DFT results

r²SCAN-D4//ωB97X-D3(BJ) gives the gas-phase electron-impact dissociative ionization (LiCl)2 + e⁻ → LiCl⁺ + LiCl + 2e⁻ (remark: not checked against measurements) a thermochemical threshold energy at 0 K of 11.79 eV.
r²SCAN-D4//ωB97X-D3(BJ) gives the gas-phase dissociative ionization e⁻ + CMe4 → tBu + CH3⁺ + 2 e⁻ (parent molecule: neopentane) a thermochemical threshold energy at 0 K of 13.37 eV.